Crystal, Symmetry, Case, Method, Remark, ΔE_f [eV]
AgCu5P, P4/mmm, "neutral Cu vacancy (12-fold site), 28-atom cell, from the pure elements", HSE06, doubtful: it includes the strain energy of another functional's geometry, 1.03
MoTi₄C₄N, R3̄m, "neutral hydrogen at an interstitial site (Hᵢ), supercell size: 40 atoms, reference: pure elements", PET-MAD-S 1.6 (machine-learned potential), -, 0.89
Si7C4Ge3, P1, "neutral Si vacancy (site 5 of 7), 28-atom cell, from the pure elements", LDA, doubtful: it includes the strain energy of another functional's geometry, 1.54
NbMo3, P4/mmm, "neutral Mo vacancy (next to 8 Mo), 32-atom cell, Nb-rich", r²SCAN+SOC, -, 4.28
AgMg₂BaGe, I4mm, "neutral antisite germanium on the silver sublattice (Ge_Ag), supercell size: 25 atoms, reference: pure elements", TPSS, doubtful: it includes the strain energy of another functional's geometry, -0.91
La6NSe3S2, C2/m, "neutral La vacancy (site 1 of 2), 36-atom cell, from the pure elements", LDA, doubtful: it includes the strain energy of another functional's geometry, 3.01
KIBr₆, P1̄, "neutral oxygen at an interstitial site (Oᵢ), supercell size: 24 atoms, reference: pure elements", r2SCAN, -, 0.51
Al₃In₅Ba₂, P4̄m2, "neutral vacant aluminum site (Va_Al) (5-fold site), supercell size: 30 atoms, reference: pure elements", PBEsol, -, 0.65
PdCa₃Ba, Pm3̄m, "neutral vacant calcium site (Va_Ca), supercell size: 35 atoms, reference: pure elements", PET-OMat-S (machine-learned potential), -, 1.13
In₂Pt₉Mo, P4/mmm, "neutral vacant platinum site (Va_Pt) (site 3 of 4), supercell size: 24 atoms, reference: pure elements", HSE06, doubtful: it includes the strain energy of another functional's geometry, 1.33
InAu₄, C2/m, "neutral vacant gold site (Va_Au), 30-atom host supercell, Au-rich regime", r2SCAN, -, 0.20
InGaAl2Sb4, Amm2, "neutral Ga-on-Al antisite (site 2 of 2), 32-atom cell, from the pure elements", r²SCAN+D4, -, 0.09